With r2SCAN0, we obtain for Sr15LaAcHf15O48 (P1) a theoretical E_g of 6.73 eV. With r2SCAN+rVV10, we obtain for Mg8Hg7RuSe8S7Cl (Cm) a heat of formation of -0.82 eV atom⁻¹. With r²SCAN, we obtain for the (010) surface plane of Y₆RhSe₅ (C2/m) a surface energy σ of 0.84 J m-2. Calculations on CuCdBeGaTe₄ (I-4) with r²SCAN yield a theoretical density of 5.72 g/cc, an energy relative to competing phases of 20 meV atom⁻¹ and a crystal binding energy relative to isolated atoms of 3.00 eV atom⁻¹. With r²SCAN, we obtain for the (103) surface plane of YNiP₂ (I-4m2) (remark: on the Ni side of (103), S next to Y, H to P and Y) a r²SCAN barrier height ΔE‡ for dissociating adsorbed H₂S of 0.10 eV and a DFT-r2SCAN transition-state energy for bond cleavage in H₂S of -0.55 eV. Calculations on BaAcS₂ (R-3m) with r²SCAN yield a compression modulus of 59 GPa. Calculations on the (10-11) surface plane of KBiTe₂ (R-3m) with r2SCAN+rVV10 yield a surface energy σ of 0.41 J m-2. Calculations on TlLa₂SbO₆ (P2₁/c) with r²SCAN yield a theoretical density of 7.05 g/cc, an energy relative to competing phases of 83 meV atom⁻¹ and a crystal binding energy relative to isolated atoms of 5.49 eV atom⁻¹.